Simulation summary

Calculations on interstitial H in amorphous InGaZnO4 of low density (4.75 g/cm³) (168-atom sample no. 7, Fermi level at the conduction band minimum, against ½H2) with DD-PBE0 (remark: a learned potential made the glass; the activation energy is too high, to judge by measurements) yield an E_f + Em (lowest formation energy, long-range migration barrier), q = +1 of 0.97 eV.

With HSE06, we obtain for H interstitial in amorphous In-Ga-Mg-O (In:Ga:Mg = 1:1:1) (sample #5 (154 atoms), Fermi level at the CBM, relative to ½H2) (remark: a learned potential made the glass; the activation energy is too high, to judge by measurements on In-Ga-Zn oxides) an E_f + Em (lowest formation energy, long-range migration barrier), q = +1 of 0.80 eV.